the aqueous oxidation of the Si-Si bond of Si(SiH3)2F-SiH3 (a cluster model of silicon) by H2SO5, 3 further explicit waters, etchant at 1 mol/L, its parts already together, multistep oxidation / B3LYP-D4/C-PCM (remark: this method missed its lab check) / Gibbs energy rise at 25 °C (between the two points that set ωB97M-V's barrier) 94.9 kJ/mol
wet-etch reaction in which aqueous F⁻ breaks the Si-Si bond of silicon modeled as a Si(OH)3-SiH2F cluster, 3 additional explicit H₂O, etchant at 1 mol L⁻¹, associative reaction path / B3LYP-D4/C-PCM (remark: this method missed its lab check) / Gibbs energy rise at 25 °C (between the two points that set ωB97M-V's barrier) 69.0 kJ/mol
aqueous-phase Si–Cl cleavage through HF attack on a Si(SiH3)3–Cl cluster representing silicon after halogen etching, 4 additional explicit H₂O, etchant at 1 mol L⁻¹, associative reaction path / B3LYP-D4/C-PCM (remark: this method missed its lab check) / Gibbs energy rise at 25 °C (between the two points that set ωB97M-V's barrier) 55.8 kJ/mol
oxidation of the Si–Ge bond in SiH3-GeH3 (a cluster model of SiGe) by aqueous H2O2 in the presence of HF, 3 extra explicit H2O, preassociated etchant at 1 mol/L, multistep oxidation / B3LYP-D4/C-PCM (remark: this method missed its lab check; ωB97M-V's barriers for Ge and SiGe are far above those from measured etch rates) / Gibbs energy rise at 25 °C (between the two points that set ωB97M-V's barrier) 124.0 kJ/mol
acid hydrolysis of the Si–O bond in the SiO2 cluster model Si(OSiH3)(OH)2-OSiH3 by aqueous H3O⁺, 2 additional explicit H₂O, etchant at 1 mol L⁻¹, associative reaction path / B3LYP-D4/C-PCM (remark: this method missed its lab check; probably too high, as the hydronium must stay beside the bond) / Gibbs energy rise at 25 °C (between the two points that set ωB97M-V's barrier) 91.8 kJ/mol
aqueous oxidation of the Si-Si bond of SiF-Si at a corner of a ten-atom cage cut from silicon and capped with H, as on a (111) face (a cluster model of silicon) by H2SO5, +3 explicit H2O, [preassociated etchant] = 1 M, one-step oxidation / B3LYP-D4/C-PCM (remark: this method missed its lab check) / Gibbs energy rise at 25 °C (between the two points that set ωB97M-V's barrier) 106.6 kJ/mol
the aqueous oxidation of the Si-Ge bond of SiH2(GeH3)-GeH3 (a cluster model of SiGe) by HO2⁻, 6 further explicit waters, etchant at 1 mol/L, multistep oxidation / B3LYP-D4/C-PCM (remark: this method missed its lab check; ωB97M-V's barriers for Ge and SiGe are far above those from measured etch rates) / Gibbs energy rise at 25 °C (between the two points that set ωB97M-V's barrier) 64.2 kJ/mol
the aqueous cleavage of the Ge-Ge bond of Ge(OH)3-GeH3 (a cluster model of germanium) by water (helped by NH3), 3 further explicit waters, etchant at 1 mol/L, associative path / B3LYP-D4/C-PCM (remark: this method missed its lab check; ωB97M-V's barriers for Ge and SiGe are far above those from measured etch rates) / Gibbs energy rise at 25 °C (between the two points that set ωB97M-V's barrier) 112.0 kJ/mol
aqueous-phase attack of the OH⁻ ion that cleaves the Si–N bond of Si(OH)3-NHSiH3 (a cluster representing silicon nitride), 4 additional explicit H₂O, etchant at 1 mol L⁻¹, associative reaction path / B3LYP-D4/C-PCM (remark: this method missed its lab check; ωB97M-V's Si-N barriers are far below those from measured etch rates) / Gibbs energy rise at 25 °C (between the two points that set ωB97M-V's barrier) 81.0 kJ/mol
oxidation of the Si–Ge bond in SiH3-GeH3 (a cluster model of SiGe) by aqueous H2O2 in the presence of HCl, +3 explicit H2O, [preassociated etchant] = 1 M, one-step oxidation / B3LYP-D4/C-PCM (remark: this method missed its lab check; ωB97M-V's barriers for Ge and SiGe are far above those from measured etch rates) / Gibbs energy rise at 25 °C (between the two points that set ωB97M-V's barrier) 122.8 kJ/mol
the aqueous cleavage of the Si-N bond of SiF3-NHSiH3 (a cluster model of silicon nitride) by F⁻, 4 further explicit waters, etchant at 1 mol/L, associative path / B3LYP-D4/C-PCM (remark: this method missed its lab check; ωB97M-V's Si-N barriers are far below those from measured etch rates) / Gibbs energy rise at 25 °C (between the two points that set ωB97M-V's barrier) 42.2 kJ/mol
the aqueous cleavage of the Si-N bond of SiF3-NHBH2 (a cluster model of SiBN) by OH⁻, 3 further explicit waters, etchant at 1 mol/L, associative path / B3LYP-D4/C-PCM (remark: this method missed its lab check; ωB97M-V's Si-N barriers are far below those from measured etch rates) / Gibbs energy rise at 25 °C (between the two points that set ωB97M-V's barrier) 97.5 kJ/mol
cleavage of the Ga–O bond by HF in water for the Ga(OH)2(H2O)-OGa(OH)2(H2O) cluster model of Ga2O3, 3 additional explicit water molecules, 1 M etchant, pathway in which the metal first binds the incoming group / B3LYP-D4/C-PCM (remark: this method missed its lab check; the metal has fewer neighbors than in many solids, so may react far more easily than its film; the metal may hold too few waters; ωB97M-V's barriers on metals are below measured ones; forms with a further bridge, which can be much lower, were left out) / Gibbs energy rise at 25 °C (between the two points that set ωB97M-V's barrier) 40.0 kJ/mol
the aqueous oxidation of the Ge-Ge bond of Ge(OH)F2-GeH3 (a cluster model of germanium) by H2O2, 3 further explicit waters, etchant at 1 mol/L, multistep oxidation / B3LYP-D4/C-PCM (remark: this method missed its lab check; B3LYP-D4 and ωB97M-V disagree, so the saddle may be misplaced; a lower path may exist; ωB97M-V's barriers for Ge and SiGe are far above those from measured etch rates) / Gibbs energy rise at 25 °C (between the two points that set ωB97M-V's barrier) 73.9 kJ/mol
Ge–O bond cleavage in Ge(OH)3-OSiH3 (a cluster model of SiGe oxide) by HF in aqueous solution, without additional explicit water molecules, etchant 1 mol L⁻¹, associative route / B3LYP-D4/C-PCM (remark: this method missed its lab check) / Gibbs energy rise at 25 °C (between the two points that set ωB97M-V's barrier) 76.9 kJ/mol
oxidation of the Si–Ge bond in Si(GeH3)2(OH)-GeH3 (a cluster model of SiGe) by aqueous H2O2 in the presence of NH3, 3 extra explicit H2O, preassociated etchant at 1 mol/L, multistep oxidation / B3LYP-D4/C-PCM (remark: this method missed its lab check; ωB97M-V's barriers for Ge and SiGe are far above those from measured etch rates) / Gibbs energy rise at 25 °C (between the two points that set ωB97M-V's barrier) 71.5 kJ/mol
HF-induced Si–Si bond breaking in the water-solvated silicon model cluster SiH3-SiH3, without additional explicit water molecules, etchant 1 mol L⁻¹, direct path (no adduct) / B3LYP-D4/C-PCM (remark: this method missed its lab check) / Gibbs energy rise at 25 °C (between the two points that set ωB97M-V's barrier) 184.3 kJ/mol
Si-C scission of SiF3-CH2NH2 by HF2⁻ in water, modelling a low-k film before or after plasma exposure, 3 additional explicit H₂O, etchant at 1 mol L⁻¹, associative reaction path / B3LYP-D4/C-PCM (remark: this method missed its lab check) / Gibbs energy rise at 25 °C (between the two points that set ωB97M-V's barrier) 131.8 kJ/mol
cleavage of the Hf–O bond by HF in water for the Hf(OH)3-OHf(OH)3 cluster model of HfO2, no further explicit solvent waters, etchant at 1 M, metal binds the new group first / B3LYP-D4/C-PCM (remark: this method missed its lab check; the metal has fewer neighbors than in many solids, so may react far more easily than its film; the metal may hold too few waters; ωB97M-V's barriers on metals are below measured ones; forms with a further bridge, which can be much lower, were left out) / Gibbs energy rise at 25 °C (between the two points that set ωB97M-V's barrier) 71.1 kJ/mol
Si–Si bond scission by HF2⁻ in water for the silicon model cluster SiH2(SiH3)–SiH3, 4 additional explicit H₂O, etchant at 1 mol L⁻¹, associative reaction path / B3LYP-D4/C-PCM (remark: this method missed its lab check) / Gibbs energy rise at 25 °C (between the two points that set ωB97M-V's barrier) 120.3 kJ/mol
NH4⁺-assisted Si–N cleavage by aqueous HF2⁻ in the Si(CH3)3-NHSiH3 model of SiCN, with 3 extra waters treated explicitly, 1 mol L⁻¹ preassembled etchant, direct pathway involving no adduct / B3LYP-D4/C-PCM (remark: this method missed its lab check; ωB97M-V's Si-N barriers are far below those from measured etch rates) / Gibbs energy rise at 25 °C (between the two points that set ωB97M-V's barrier) 68.4 kJ/mol
aqueous reaction of water with the SiCN model cluster SiF3-N(CH3)2 that breaks the Si–N bond, neat H₂O, associative path, 3 added explicit H₂O / B3LYP-D4/C-PCM (remark: this method missed its lab check; ωB97M-V's Si-N barriers are far below those from measured etch rates) / Gibbs energy rise at 25 °C (between the two points that set ωB97M-V's barrier) 45.7 kJ/mol
attack by H2O2, with retention of its O–O bond, that ruptures the Sn–O bond of a Sn(OH)F2-OSn(OH)3 cluster representing SnO2 in aqueous medium, 3 additional explicit water molecules, 1 M etchant, pathway in which the metal first binds the incoming group / B3LYP-D4/C-PCM (remark: this method missed its lab check; rough, as its top isn't a saddle; the metal has fewer neighbors than in many solids, so may react far more easily than its film; the metal may hold too few waters; ωB97M-V's barriers on metals are below measured ones; forms with a further bridge, which can be much lower, were left out) / Gibbs energy rise at 25 °C (between the two points that set ωB97M-V's barrier) 56.7 kJ/mol
the aqueous cleavage of the Si-O bond of SiF3-OSi(OH)3 (a cluster model of SiO2) by acetic acid, 3 further explicit waters, etchant at 1 mol/L, associative path / B3LYP-D4/C-PCM (remark: this method missed its lab check) / Gibbs energy rise at 25 °C (between the two points that set ωB97M-V's barrier) 50.3 kJ/mol